PBEsol run on CdCu₂SiS₄ [I-42m], (100)-oriented surface, 5.4 Å thick finished: surface energy σ = 0.81 J m⁻²
HSE06 run on TiO₂ [P6₃/mmc] finished: ρ = 1.843 g/cm3, nearest-neighbor distance averaged over all atoms = 1.801 angstrom, cell length a = 5.884 angstrom, length of lattice vector c = 9.597 angstrom, avg. distance from Ti to its 4 NNs = 1.801 angstrom; vs expt.: TiO2 (rutile, P42/mnm): density 4.3 g/cm³ (specific gravity)
WC run on Ni₄Pt₃ [Immm], (010)-oriented surface, 8.9 Å thick finished: magnetization M = 0.57 μB per atom
optB88-vdW run on Heusler SnPd₂Hf, (110)-oriented surface, 11.5 Å thick finished: vacuum work function = 4.50 eV